Simulation summary

bare Al(111), Cl atom (bonded to Zr; one of 2 alike) of intact adsorbed ZrCl4, coverage 0.91 per nm² | RPBE ΔSCF on r²SCAN+rVV10 geometries (remark: not checked against measurements) | chemical shift of the chlorine 2p3/2 binding energy relative to chlorine bonded to zirconium in ZrCl4 vapour, corrected by adding the work function of the adsorbate-free surface -3.63 eV
bare (010) surface of NiSi (space group Pnma, b < a and b < c), Cl atom (bonded to Zr, and to Ni of the surface) of intact adsorbed ZrCl4, coverage = 0.89/nm2 | r²SCAN ΔSCF on r²SCAN+rVV10 geometries (remark: not checked against measurements; the thin slab distorts; the surface is metastable, as it has a lower form; a bond of the surface opens) | chemical shift of the chlorine 2p3/2 binding energy relative to chlorine bonded to zirconium in ZrCl4 vapour, corrected by adding the work function of the adsorbate-free surface -2.73 eV | Cl 2p3/2 BE shift, initial-state part (adsorbate-free surface WF added, reference: Cl bonded to Zr in gas-phase ZrCl4) -0.30 eV | final-state relaxation contribution to the Cl 2p3/2 chemical shift from chlorine bonded to zirconium in the free ZrCl4 molecule, vacuum-referenced by adding the adsorbate-free surface's work function -2.43 eV
aminated m-HfO2(001) with 3.8 bridging NH2/nm² and 3.8 bridging OH/nm², Cl atom (in Cl3Hf; bonded to Hf, and to Hf of the surface; accepting an H bond from N) of the adsorbed product of the step N-H* + HfCl4 → N-HfCl3* + HCl, coverage = 0.95/nm2 | HSE06 ΔSCF on r²SCAN+rVV10 geometries (remark: not checked against measurements; the surface is metastable, as it has a lower form; the product may have lower forms) | Cl 2p3/2 binding energy minus that of Cl bonded to Hf in gaseous HfCl4 -3.01 eV
bare Ru(0001) surface, Cl atom (bonded to B, and to Ru of the surface; one of 3 alike) of intact adsorbed BCl3, coverage = 0.99/nm2 | r²SCAN ΔSCF on r²SCAN+rVV10 geometries (remark: not checked against measurements; at best metastable, as a reacted form is lower) | chemical shift of the chlorine 2p3/2 binding energy relative to chlorine bonded to boron in BCl3 vapour, corrected by adding the work function of the adsorbate-free surface -2.54 eV | Cl 2p3/2 BE shift, initial-state part (adsorbate-free surface WF added, reference: Cl bonded to B in gas-phase BCl3) 0.66 eV | final-state relaxation contribution to the Cl 2p3/2 chemical shift from chlorine bonded to boron in the free BCl3 molecule, vacuum-referenced by adding the adsorbate-free surface's work function -3.20 eV
bare Mo(110), Cl atom (bonded to 3 Mo of the surface; one of 3 alike) of reacted Si(nPr)Cl3 (split into C3H7Si (on Mo) and 3 × Cl (on Mo)), coverage 0.89 per nm² | RPBE ΔSCF on r²SCAN+rVV10 geometries (remark: not checked against measurements; other products may be lower) | core-level Cl 2p3/2 binding-energy shift (relative to Cl bonded to Si in gaseous Si(nPr)Cl3, after adding the adsorbate-free surface's work function) -2.30 eV
bare Rh(111) surface, Cl atom (in ClSi; bonded to Si) of reacted SiCl2 (split into ClSi (on Rh) and Cl (on Rh)), coverage = 1.01/nm2 | PBEsol ΔSCF on r²SCAN+rVV10 geometries (remark: not checked against measurements; other products may be lower) | chemical shift of the chlorine 2p3/2 binding energy relative to chlorine bonded to silicon in SiCl2 vapour, corrected by adding the work function of the adsorbate-free surface -1.87 eV
α-cristobalite SiO2(101) surface with 4.9 single silanol groups per nm², Cl atom (in C10H10ClHf; bonded to Hf; accepting 2 H bonds from O) of the adsorbed product of the step O-H* + HfCp2Cl2 → O-Hf(C5H5)2Cl* + HCl, coverage = 0.61/nm2 | r²SCAN ΔSCF on r²SCAN+rVV10 geometries (remark: not checked against measurements; the product may have lower forms) | core-level Cl 2p3/2 binding-energy shift (relative to Cl bonded to Hf in gaseous HfCp2Cl2) 0.62 eV | initial-state part of the Cl 2p3/2 shift (relative to Cl bonded to Hf in gaseous HfCp2Cl2) 1.19 eV | final-state (screening) part of the Cl 2p3/2 shift (relative to Cl bonded to Hf in gaseous HfCp2Cl2) -0.57 eV
hydroxylated hexagonal La2O3(0001), with 10.0 OH per nm², Cl atom (in Cl3Hf; bonded to Hf) of the adsorbed product of the step O-H* + HfCl4 → O-HfCl3* + HCl, coverage 0.83 per nm² | r²SCAN ΔSCF on r²SCAN+rVV10 geometries (remark: not checked against measurements; one of several forms of this termination; the surface is metastable, as it has a lower form; the product may have lower forms; a little less sure, as it converged slowly) | Cl 2p3/2 binding energy minus that of Cl bonded to Hf in gaseous HfCl4 -4.15 eV | screening term in ΔEB(Cl 2p3/2) relative to Hf-bound Cl in HfCl4(g) -0.94 eV
Si(100)-(2×1), with one H on each dimer atom, Cl atom (bonded to Si of the surface) of the adsorbed product of the step Si-H* + MoCl5 → Si-Cl* + MoHCl4, coverage 0.85 per nm² | r²SCAN ΔSCF on r²SCAN+rVV10 geometries (remark: not checked against measurements; the product may have lower forms) | Cl 2p3/2 binding energy minus that of Cl bonded to H in gaseous HCl -3.57 eV | initial-state component of the Cl 2p3/2 binding energy shift with respect to Cl bound to H in gaseous HCl -0.42 eV | screening term in ΔEB(Cl 2p3/2) relative to H-bound Cl in HCl(g) -3.15 eV
bare W(110) surface, Cl atom (bonded to Mo, and to W of the surface; one of 2 alike) of intact adsorbed MoCl5, coverage = 0.88/nm2 | r²SCAN ΔSCF on r²SCAN+rVV10 geometries (remark: not checked against measurements; may be in another magnetic state; at best metastable, as a reacted form is lower) | chemical shift of the chlorine 2p3/2 binding energy relative to chlorine bonded to hydrogen in HCl vapour, corrected by adding the work function of the adsorbate-free surface -3.87 eV | Cl 2p3/2 BE shift, initial-state part (adsorbate-free surface WF added, reference: Cl bonded to H in gas-phase HCl) 0.43 eV | final-state relaxation contribution to the Cl 2p3/2 chemical shift from chlorine bonded to hydrogen in the free HCl molecule, vacuum-referenced by adding the adsorbate-free surface's work function -4.30 eV
amorphous Al2O3 with 7.2 OH per nm², Cl atom (bonded to Zr, and to Al of the surface) of intact adsorbed ZrCl4, coverage 0.90 per nm² | HSE06 ΔSCF on r²SCAN+rVV10 geometries (remark: not checked against measurements; one small patch, and a learned potential made the glass; the surface is metastable, as it has a lower form; a bond of the surface opens) | Cl 2p3/2 binding energy minus that of Cl bonded to Zr in gaseous ZrCl4 -2.36 eV
β-Si3N4(0001) with 6.0 NH2 and 6.0 NH per nm², Cl atom (bonded to Zr) of intact adsorbed ZrCl4, coverage 0.67 per nm² | r²SCAN ΔSCF on r²SCAN+rVV10 geometries (remark: not checked against measurements; less sure, as electrons probably drifted into a level that the hole pulls down) | Cl 2p3/2 binding energy minus that of Cl bonded to Zr in gaseous ZrCl4 -3.11 eV | screening term in ΔEB(Cl 2p3/2) relative to Zr-bound Cl in ZrCl4(g) -0.97 eV